First-principles data

| Formula | System | Functional | Remark | ⁷¹Ga quadrupole coupling C_Q (eQV_zz/h) [MHz] | EFG tensor asymmetry |
|---|---|---|---|---|---|
| amorphous InGaZnO4 | Ga atom (bonded to 4 O; 3.40 Å from the defect) at an O vacancy holding two H (charge 0; as two H on metals; the missing O was bonded to 2 In, 1 Ga and 1 Zn; nearest metals In at 2.1 Å, Zn at 2.2 Å, Ga at 2.3 Å, In at 2.6 Å and Zn at 3.0 Å) | r²SCAN | such values missed their lab check; a learned potential made the glass; the sign means little, as η is near 1 | 21.8 | 0.96 |